When a copper interstitial (Cu(i)) in PdGe64 (R-3m) is calculated with a hydrogen-like model (on r²SCAN's band mass) (remark: a hydrogen-like estimate), the donor ionization energy ΔED from the conduction band edge is 0.00 eV and the depth of the deepest CTL from the closest band edge is 0.00 eV.

We ran G0W0 with spin-orbit coupling on Sr2Hf3O8 (C2/m) and found that its calculated Eg is 6.75 eV.

When Os on B's site in zinc-blende BP (F-43m) is calculated with r²SCAN, against HSE06's band edges, the donor ionization energy ΔED from the conduction band edge is 0.75 eV, the acceptor CTL w.r.t. VBM is 1.72 eV and the depth of the deepest CTL from the closest band edge is 0.75 eV.

When the (001) face of La2Cu5Ga3 (Pm) is calculated with r2SCAN, the surface energy σ is 1.07 J/m^2.

When Ba24W6TcSbO48 (Fm-3m) is calculated with r2SCAN, the mass density is 6.44 g/cm³, the E_compound − E_competing phases is 95 meV atom⁻¹ and the cohesive energy of the solid is 5.76 eV per atom.

We ran r2SCAN on the (112) face of VCrC (P21212) and found that its surface energy σ is 2.88 J/m^2.

We ran r2SCAN on Pr3Ni (Pnma) and found that its heat of formation is -0.14 eV per atom.

We ran HSE06 on Rb2PdSe2 (Immm) and found that its calculated minimum vertical gap between the valence and conduction bands is 2.48 eV and its calculated band gap in the presence of spin-orbit coupling is 1.79 eV.

When monoclinic BiScO3 is calculated with r²SCAN+rVV10, the bulk modulus K is 103 GPa.

When Y4MgCdGe4 (P4/mbm) is calculated with r2SCAN, the mass density is 5.81 g/cm³, the E_compound − E_competing phases is -1 meV atom⁻¹, the cohesive energy of the solid is 4.33 eV per atom and the DOS(EF) is 0.28 per eV per atom.

When ScAsO3 (Pnma) is calculated with HSE06, the calculated minimum vertical gap between the valence and conduction bands is 3.74 eV and the calculated band gap in the presence of spin-orbit coupling is 3.25 eV.

When Mg2HgTe3 (Imm2) is calculated with r²SCAN+rVV10, the mass density is 5.17 g/cm³, the E_compound − E_competing phases is 12 meV atom⁻¹ and the cohesive energy of the solid is 2.71 eV per atom.